DFT results

With AM05, we obtain for ordered ScP₀.₂As₀.₈ in No. 71 a calculated band-gap energy of 0.00 eV.
Calculations on GeSi3 in P3m1 (on the lattice of SnSi3) with WC yield a calculated band-gap energy of 0.35 eV.
Calculations on ordered Ge₀.₅Si₃.₅C in No. 160 ((112̄0) biaxial strain, ε∥ = -1.5%, ε⊥ = 0) with PBEsol yield a calculated band-gap energy of 0.00 eV.
Calculations on Mn2Ga2AlIn in Cm with PBEsol+DMFT yield a calculated band-gap energy of 0.00 eV.